Task: estimate the rev-vdW-DF2 result for the reaction SiH3F* → SiH2F* + H* on Mo(111) (remark: it probably has a faster way to split).
Answer: Si-H distance in the transition state (breaking bond) 2.09 Å, magnitude of the transition state's imaginary frequency (rigid slab) 171 cm-1, net Bader charge on the adsorbate in the transition state -0.77 e and zero-point correction to the forward barrier -0.03 eV

Q: What does rev-vdW-DF2 give for the reaction Si2H6* → SiH3SiH2* + H* on Si-terminated CoSi2(111) precovered with 6.3 CH2CHCH2 per nm² (1.12 nm² cell) (remark: the surface itself rearranges; the search may have missed a lower arrangement of the layer; the barrier may be too low, as DFT didn't follow the whole path; a lower path may have been missed)?
A: The Si-H distance in the transition state (breaking bond) is 2.38 Å, the magnitude of the transition state's imaginary frequency (rigid slab) is 83 cm-1, the net Bader charge on the adsorbate in the transition state is -0.47 e and the zero-point correction to the forward barrier is -0.04 eV.

Task: estimate the rev-vdW-DF2 result for the surface reaction SiHN(C(CH₃)(NCH₃))(CH₃)(ads) → SiN(C(CH₃)(NCH₃))(CH₃)(ads) + H(ads) on Cu(111).
Answer: Si-H distance in the transition state (breaking bond) 1.90 Å, magnitude of the transition state's imaginary frequency (rigid slab) 343 cm-1, net Bader charge on the adsorbate in the transition state 0.06 e and zero-point correction to the forward barrier -0.07 eV

Q: What does rev-vdW-DF2 give for the reaction SiHCl2* → SiCl2* + H* on Si-terminated ZrSi2(021) (axes c < a < b) (remark: the barrier may be too low, as DFT didn't follow the whole path)?
A: The Si-H distance in the transition state (breaking bond) is 2.02 Å, the magnitude of the transition state's imaginary frequency (rigid slab) is 597 cm-1, the net Bader charge on the adsorbate in the transition state is -0.71 e and the zero-point correction to the forward barrier is -0.10 eV.

Q: What does rev-vdW-DF2 give for SiH₄(ads) → SiH₃(ads) + H(ads) on TiSi₂(111) (C54 phase, Si termination, Ti precoverage 17.6 nm⁻²) (1.36 nm² of surface per periodic cell) (remark: the program warned about an electronic state; the saddle is mainly another motion than the bond's breaking)?
A: The Si-H distance in the transition state (breaking bond) is 1.49 Å, the magnitude of the transition state's imaginary frequency (rigid slab) is 27 cm-1, the net Bader charge on the adsorbate in the transition state is -0.26 e and the zero-point correction to the forward barrier is -0.02 eV.

Task: estimate the rev-vdW-DF2 result for the H-transfer step from adsorbed SiHCl₂ to the Rh(211) surface, SiHCl₂* → SiCl₂* + H* (remark: the saddle is mainly another motion than the bond's breaking).
Answer: Si-H distance in the transition state (breaking bond) 1.55 Å, magnitude of the transition state's imaginary frequency (rigid slab) 278 cm-1, net Bader charge on the adsorbate in the transition state 0.28 e and zero-point correction to the forward barrier -0.04 eV

Q: What does rev-vdW-DF2 give for H abstraction from adsorbed cyclo[C(CH₂CH₃)(SiH₃)CHCHCHCH] giving adsorbed cyclo[C(CH₂CH₃)(SiH₂)CHCHCHCH] and adsorbed H on Ru/Si-terminated CsCl-type RuSi(110) (remark: it probably has a faster way to split)?
A: The Si-H distance in the transition state (breaking bond) is 3.17 Å, the magnitude of the transition state's imaginary frequency (rigid slab) is 393 cm-1, the net Bader charge on the adsorbate in the transition state is -0.29 e and the zero-point correction to the forward barrier is -0.07 eV.

Q: What does rev-vdW-DF2 give for the reaction SiH₃N(CH₃)₂(a) → SiH₂N(CH₃)₂(a) + H(a) on PtSi(011), Si termination, b < a < c axis convention (remark: DFT didn't follow the whole path)?
A: The Si-H distance in the transition state (breaking bond) is 1.60 Å, the magnitude of the transition state's imaginary frequency (rigid slab) is 84 cm-1, the net Bader charge on the adsorbate in the transition state is 0.03 e and the zero-point correction to the forward barrier is -0.03 eV.